Sn2Ge3Si3 (Cm), -0.5% uniaxial strain along [100] | vdW-DF2 | density of states within about 0.2 eV of the Fermi level: 0.062 states/eV per atom | energy relative to the unstrained cell: 0.199 meV/atom | uniaxial stress, positive in tension: -0.485 GPa
RuTiSr2O6 (P4/mmm), on the lattice of Ba2TiRuO6 | PBEsol | density of states within about 0.2 eV of the Fermi level: 0.382 states/eV per atom | largest spin moment on one atom: 0.068 μB
Ta2NbSi6 (C222) | PBE | density of states within about 0.2 eV of the Fermi level: 0.373 states/eV per atom
MoSiC2 (P3m1), at 16 GPa | PBE | density of states within about 0.2 eV of the Fermi level: 0.401 states/eV per atom
Ti2V2Si3Ge (Pmm2), +1.5% uniaxial strain along [001] | PBEsol | density of states within about 0.2 eV of the Fermi level: 0.660 states/eV per atom | energy relative to the unstrained cell: 1.613 meV/atom | uniaxial stress, positive in tension: 2.336 GPa
Ni3PdGeSi3 (Pm), -2.25% biaxial strain in the (100) plane | PW91 | density of states within about 0.2 eV of the Fermi level: 0.272 states/eV per atom
WC-type VN | LDA+SOC (remark: doubtful) | density of states within about 0.2 eV of the Fermi level: 0.169 states/eV per atom
CrHf2N3 (P-3m1) | PBE (remark: not the ground state) | density of states within about 0.2 eV of the Fermi level: 0.323 states/eV per atom | spin polarisation near the Fermi level: -10.84 % | largest spin moment on one atom: 2.013 μB | Drude plasma energy (mean over directions): 5.232 eV | Drude plasma energy (in the basal plane): 5.361 eV | Drude plasma energy (along c): 4.964 eV
HfSnS4 (Cmmm), +0.75% biaxial strain in the (001) plane | PBEsol | density of states within about 0.2 eV of the Fermi level: 0.066 states/eV per atom | energy relative to the unstrained cell: 0.887 meV/atom | mean in-plane stress, positive in tension: 0.927 GPa
ZrCo2Si6 (P-3m1), +2% biaxial strain in the (11-20) plane, other dimensions held | PBE | density of states within about 0.2 eV of the Fermi level: 0.314 states/eV per atom | energy relative to the unstrained cell: 12.34 meV/atom | mean in-plane stress, positive in tension: 6.493 GPa
rutile-type RuO2, +2.4% biaxial strain in the (001) plane | PBEsol | density of states within about 0.2 eV of the Fermi level: 0.695 states/eV per atom | energy relative to the unstrained cell: 14.15 meV/atom | mean in-plane stress, positive in tension: 8.833 GPa
D019 SnFe3 (P6_3/mmc), spins alternating (0001) planes | AM05 | density of states within about 0.2 eV of the Fermi level: 0.992 states/eV per atom | largest spin moment on one atom: 2.183 μB [measured: SnFe3 (D0_19, P63/mmc): ordered moment = 2.27 μB (for Fe, 77 K)]